First-principles data

Calculations on H_i near the SiO₂/Si₀.₅Ge₀.₅(001) interface, Si₀.₅Ge₀.₅ coherently strained to Si (0.4 Å into the amorphous SiO2 from interface 2, bonded to 1 Si at charge +1, bonded to 1 Si at charge -1) with HSE06 (remark: one site in one model; its rebonding leaves an atom further out short of a bond; this method missed its lab check) yield a trap energy ET − EV for the 0/-1 transition, with respect to the Si₀.₅Ge₀.₅ valence band of 0.41 eV, a CTL (0/-1) depth below the Si₀.₅Ge₀.₅ CBM of 0.33 eV, a (0/-1) charge transition level above the VBM of amorphous SiO₂ of 5.06 eV and a (0/-1) charge transition level below the CBM of amorphous SiO₂ of 2.41 eV.